Calculated properties

TaP [I41md], isolated 1.14 nm thick (001) slab, 8-atomic-layer slab, asymmetric termination, ordered H adsorption on the Ta-terminated top side at a coverage of 9 × 10¹⁴ atoms/cm² / DFT (r2SCAN) (remark: this method missed its lab check on elements' work functions) / average work function of the top and bottom surfaces: 5.34 eV
TaSi2 [P6222], isolated 1.2 nm thick (10-10) slab, 17-atomic-layer slab with two Si-terminated surfaces, each cleaved 0.66 Å above the underlying Si layer / RPBE on rescaled r2SCAN geometries (remark: this method missed its lab check on elements' work functions) / electron work function: 4.39 eV
Cp-covered Al-terminated NiAl(100), periodic surface cell of 1.49 square nanometres / rev-vdW-DF2 / eΦ at an adsorbate coverage of 0.7 per nm²: 4.03 eV / mean net charge per adsorbate from Bader analysis, coverage 0.7 per nm²: -2.02 e / eΦ at an adsorbate coverage of 1.3 per nm²: 3.90 eV / mean net charge per adsorbate from Bader analysis, coverage 1.3 per nm²: -2.02 e / eΦ at an adsorbate coverage of 2.0 per nm²: 3.79 eV / mean net charge per adsorbate from Bader analysis, coverage 2.0 per nm²: -2.02 e
OsAl [Pm-3m], isolated 0.45 nm thick (100) slab, 3-atomic-layer slab with two Al-terminated surfaces / PBEsol on rescaled r2SCAN geometries (remark: this method missed its lab check on elements' work functions; the relaxation wasn't fully converged) / electron work function: 3.72 eV
surface-bound NO on the (100) facet of rhodium, periodic surface cell of 1.16 square nanometres / rev-vdW-DF2 (remark: at best metastable in rev-vdW-DF2; a forced packing, past saturation) / eΦ at an adsorbate coverage of 15.5 per nm²: 6.07 eV / mean net charge per adsorbate from Bader analysis, coverage 15.5 per nm²: -0.31 e
rearranged bare C54-TiSi2(001) carrying 5.1 adsorbed S per nm², in-plane supercell area: 1.57 nm2 / r2SCAN+rVV10 (remark: a rebuilt layer, which a real surface needn't reach) / φ: 4.60 eV / shift in work function (ΔΦ) caused by the surface modification: 0.09 eV
initially bare Mo(211), after adsorbing 4.1 N per nm², 0.97 nm² cell / RPBE//r2SCAN+rVV10 (remark: a rebuilt layer, which a real surface needn't reach; r2SCAN+rVV10 missed its lab check on level shifts; r2SCAN+rVV10's magnetism here may be an artefact) / φ: 4.15 eV / shift in work function (ΔΦ) caused by the surface modification: 0.22 eV
TiN [Fm-3m], free-standing 1.06 nm thick (100) film, 5 atomic layers, with 5.6 H atoms/nm² adsorbed in an ordered layer on the top face / DFT (r2SCAN) (remark: this method missed its lab check on elements' work functions; the adsorbed layer is unstable against desorbing as molecules) / average work function of the top and bottom surfaces: 4.08 eV
adsorbed layer of Cl atoms on Al-terminated Ni2Al3(10-11), periodic surface cell of 1.21 square nanometres / rev-vdW-DF2 / eΦ at an adsorbate coverage of 8.3 per nm²: 5.45 eV / mean net charge per adsorbate from Bader analysis, coverage 8.3 per nm²: -0.81 e / eΦ at an adsorbate coverage of 9.9 per nm²: 5.21 eV / mean net charge per adsorbate from Bader analysis, coverage 9.9 per nm²: -0.82 e / eΦ at an adsorbate coverage of 10.8 per nm²: 5.68 eV / mean net charge per adsorbate from Bader analysis, coverage 10.8 per nm²: -0.80 e
initially bare Al(100), after adsorbing 3.1 Br per nm², 1.27 nm² cell / RPBE//r2SCAN+rVV10 (remark: a rebuilt layer, which a real surface needn't reach; r2SCAN+rVV10 missed its lab check on level shifts) / φ: 4.87 eV / shift in work function (ΔΦ) caused by the surface modification: 0.63 eV
PtAl2 [Fm-3m], isolated 0.63 nm thick (110) slab, number of atomic layers N = 3 / DFT (r2SCAN) (remark: this method missed its lab check on elements' work functions) / electron work function: 4.59 eV
ScAl [Pm-3m], suspended 1.26 nm diameter [111]-oriented nanowire, modeled as a periodic Al19Sc19 cell of 38 atoms / RPBE on rescaled r2SCAN geometries (remark: this method missed its lab check on elements' work functions; partly reconstructed from the ideal cut) / electron work function: 3.38 eV
AuAl2 [Fm-3m], isolated 0.8 nm thick (100) slab, 5-atomic-layer slab with two Al-terminated surfaces / DFT (r2SCAN) (remark: this method missed its lab check on elements' work functions) / electron work function: 4.31 eV
Cu3Al [Pmmn], isolated 1.26 nm thick (100) slab, 6 atomic planes thick, axes chosen so that a is shorter than b / DFT (r2SCAN) (remark: this method missed its lab check on elements' work functions) / electron work function: 4.88 eV
NiSi [Pnma], isolated 1.28 nm thick (100) slab, slab of 20 atomic layers cleaved to leave Si 0.87 Å above the underlying Ni plane on each face, upper face carrying an ordered array of 5.4 Cl adatoms per nm² / PBEsol on rescaled r2SCAN geometries (remark: this method missed its lab check on elements' work functions) / average work function of the top and bottom surfaces: 4.70 eV